Calculated properties

Formula, Symmetry, Method, Remark, Result
NaHgAlCl₆, "C2, monoclinic", r2SCAN+rVV10, -, Hg 5d PDOS per atom integrated over occupied states 9.9; band center ε_5d − E_VBM of occupied Hg states -5.17 eV; Al 3p PDOS per atom integrated over occupied states 1.5; Cl 3p PDOS per atom integrated over occupied states 5.5; band center ε_3p − E_VBM of occupied Cl states -1.42 eV
CrNi₂Ir₂, "Immm, orthorhombic", DFT (r2SCAN), -, heat of formation -0.06 eV per atom
Sc₃TiTa₃N₈, "R-3m, rhombohedral", DFT (r2SCAN), -, Ti quadrupolar coupling constant CQ (absolute value) 6.44 MHz; highest Ti NQR frequency 1.38 MHz; main component Vzz of the EFG tensor at Ta 5.72 ×10²¹ V/m²; (Vxx − Vyy)/Vzz at the Ta site 0.40; Ta quadrupolar coupling constant CQ (absolute value) 439 MHz; highest Ta NQR frequency 92.5 MHz
Rb2DyTmSe4, P2/m, hybrid DFT (HSE06), 4f levels left out, theoretical Eg 2.72 eV
MgCdSe2, Pc, r2SCAN+rVV10, -, main component Vzz of the EFG tensor at Mg 1.49 ×10²¹ V/m²; (Vxx − Vyy)/Vzz at the Mg site 0.10; Mg quadrupolar coupling constant CQ (absolute value) 7.18 MHz; highest Mg NQR frequency 2.15 MHz; main component Vzz of the EFG tensor at Cd 3.03 ×10²¹ V/m²; (Vxx − Vyy)/Vzz at the Cd site 0.72
Rh₇Bi, "Fm-3m, cubic", DFT (r2SCAN), -, C11 344 GPa; C12 184 GPa; C44 143 GPa
Ba2Pd3AuGa4, P-4m2, DFT (r2SCAN), -, Ba 5p PDOS per atom integrated over occupied states 5.9; band center ε_5p − EF of occupied Ba states -13.43 eV; Pd 4d PDOS per atom integrated over occupied states 9.4; band center ε_4d − EF of occupied Pd states -3.14 eV; Au 5d PDOS per atom integrated over occupied states 9.6; band center ε_5d − EF of occupied Au states -5.05 eV
Pd₆Bi₂Te, "Immm, orthorhombic", DFT (r2SCAN), -, L* value 76; a* -1; colour coordinate b* 6; chroma (C*ab) 6
HgUCl₅, "Imma, orthorhombic", r2SCAN+rVV10, -, energy above hull (E_hull) 193 meV per atom; cohesive energy 3.50 eV per atom; mass per unit volume 4.21 g/cc; formation enthalpy with spin-orbit coupling -1.597 eV per atom
LaIrSb, "Pnma, orthorhombic", DFT (r2SCAN), -, plasma frequency 3.01 eV; square root of the mean-square Fermi velocity 3.84 ×10⁵ m/s; λ × ρ0 21.9 ×10⁻¹⁶ Ω m²; minimum plasma frequency 2.18 eV; maximum Drude plasma frequency 4.02 eV; resistivity scaling figure of merit ρλ for the best axis 11.9 ×10⁻¹⁶ Ω m²
Sr2RuO5, Pnma, DFT (r2SCAN), -, magnetic moment 0.00 μB/atom
Li4Mn3Fe3Te2O16, Cm, r2SCAN+U, -, magnetic moment 0.04 μB/atom